Simulation summary

wurtzite AlN, Se_{N} defect, charge 0, spin 1/2, about Cs symmetry, nucleus: Al with 3 N at 1.88 to 1.89 Å, 1 Se at 2.36 Å and 2 Al at 2.62 to 2.64 Å, with the most spin
functional: HSE06
remark: the isotropic part lacks core polarization
isotropic ²⁷Al hyperfine coupling a: 261 MHz
axial ²⁷Al hyperfine coupling b (A∥ = a + 2b): 30.3 MHz

periclase (MgO), nearest-neighbor Ti_{Mg}–Al_{Mg} pair, charge +1, spin 1, about C2v symmetry, nucleus: Al with 6 O at 1.95 to 1.97 Å, part of the defect, 3.0 Å from the atom with the most spin
functional: HSE06
remark: the isotropic part lacks core polarization
isotropic ²⁷Al hyperfine coupling a: 11.1 MHz
axial ²⁷Al hyperfine coupling b (A∥ = a + 2b): 0.64 MHz